{"formula": "alpha-cristobalite SiO2 (101) surface carrying 4.9 × 10¹⁴ single silanols/cm²", "case": "band of the O-H stretch of hydrogen-bonded OH bonded to Si (the higher in wavenumber of 2 such; one mode per cell) at the reacting site after the step O-HfCl3* + HCOOH → O-HfCl2(O2CH)* + HCl (earlier: HfCl4 binds at O-H and loses Cl as HCl), 1.6 nm² cell", "xc": "r²SCAN+rVV10", "remark": "the product may have lower forms", "avg. bond length (stretching bonds) [Å]": 0.967, "longitudinal Cartesian force constant between the bonded atoms [eV/Å²]": 46.7, "hydrogen-bonding distance r(H···Cl) [Å]": 2.30}
{"formula": "β-Si3N4(0001) with NH2 and NH coverages of 6.0 and 6.0 nm⁻²", "case": "band of the symmetric N-H stretch of weakly hydrogen-bonded NH2 bonded to Hf and Si (2 modes per cell) at the reacting site after the step N-H* + N-HfCl3* → (N)2HfCl2* + HCl (earlier: HfCl4 binds at N-H and loses Cl as HCl), 1.5 nm² cell", "xc": "r²SCAN+rVV10", "remark": "the product may have lower forms", "avg. bond length (stretching bonds) [Å]": 1.020, "longitudinal Cartesian force constant between the bonded atoms [eV/Å²]": 38.9, "hydrogen-bonding distance r(H···N) [Å]": 2.25}
{"formula": "hydroxylated monoclinic HfO2(-111) with terminal and bridging OH densities of 2.3 and 2.3 nm⁻² respectively", "case": "band of the Hf-O stretch of OH bonded to two Hf (mixed with the bend of OH bonded to two Hf; one mode per cell) at the reacting site after the step (O)2HfCl2* + H2O → (O)2HfCl(OH)* + HCl (earlier: HfCl4 binds at O-H and loses Cl as HCl, then the grafted group loses Cl as HCl to another O-H), 1.3 nm² cell", "xc": "DFT (PBEsol)", "remark": "the product may have lower forms", "avg. bond length (stretching bonds) [Å]": 2.018}
{"formula": "Si(100)-(2×1) with coadsorbed OH and H (one pair per dimer, all OH along one edge of the dimer row)", "case": "band of the symmetric Hf-O stretch of O bonded to Hf and Si (mixed with the Si-O stretch of O bonded to Hf and Si; one mode per cell) at the reacting site after the step O-H* + O-HfCl3* → (O)2HfCl2* + HCl (earlier: HfCl4 binds at O-H and loses Cl as HCl), 1.2 nm² cell", "xc": "r²SCAN+rVV10", "remark": "the product may have lower forms", "avg. bond length (stretching bonds) [Å]": 1.921, "longitudinal Cartesian force constant between the bonded atoms [eV/Å²]": 21.7, "participation of the named motion in the band [%]": 60}
{"formula": "clean Mo(110)", "case": "band of the antisymmetric C-H stretch of CH3 bonded to C (mixed with the C-H stretch of CH bonded to two C and two Mo; one mode per cell) at the reacting site after the step Pt(MeCp)Me3 → Pt(MeCp)Me2* + Me*, 1.1 nm² cell", "xc": "DFT (PBEsol)", "remark": "other bonds also changed, which the equation doesn't show; the product may have lower forms", "avg. bond length (stretching bonds) [Å]": 1.104}
{"formula": "Ru(0001), with a quarter layer of O in hcp hollows (2×2)", "case": "band of the C-H stretch of CH bonded to two C and Ru (8 modes per cell) at the reacting site after the step RuCp2 → C10H9Ru* + H* (RuCp2 dissociates at a C-H bond of a ring), 1.0 nm² cell", "xc": "rev-vdW-DF2", "remark": "the product may have lower forms", "avg. bond length (stretching bonds) [Å]": 1.089}
{"formula": "bare Ir(111)", "case": "band of the C-H stretch of CH3 bonded to N (the highest in wavenumber of 3 such; 2 modes per cell) at the reacting site before the step NMe2* + H* → HNMe2 (earlier: HNMe2 dissociates at a bond to H), 1.0 nm² cell", "xc": "r²SCAN+rVV10", "avg. bond length (stretching bonds) [Å]": 1.096, "longitudinal Cartesian force constant between the bonded atoms [eV/Å²]": 28.9}
{"formula": "amorphous InGaZnO4 surface model (OH coverage = 6.9 nm⁻²)", "case": "band of the O-H stretch of weakly hydrogen-bonded OH bonded to Ga (one mode per cell) at the reacting site before the step O-H* + TiCl4 → O-TiCl3* + HCl, 1.2 nm² cell", "xc": "r²SCAN+rVV10", "remark": "one small patch, and a learned potential made the glass", "avg. bond length (stretching bonds) [Å]": 0.969, "longitudinal Cartesian force constant between the bonded atoms [eV/Å²]": 47.1, "hydrogen-bonding distance r(H···O) [Å]": 2.21}